Calculated properties

| Compound | Functional | Remark | Result |
|---|---|---|---|
| twin boundary on (10-14) in WC-type MoP | DFT-PBEsol | not checked against measurements; a lower structure may exist | work of separation 3.91 J/m² |
| gas-phase reaction WO2F2 → WOF2 + O | a collision-limit estimate on PBE0-D3(BJ) | not checked against measurements | log10 of an upper bound on the high-pressure rate constant in s⁻¹ (200 °C) -57.0; log10 of an upper bound on the high-pressure rate constant in s⁻¹ (300 °C) -44.0; log10 of an upper bound on the high-pressure rate constant in s⁻¹ (400 °C) -34.8 |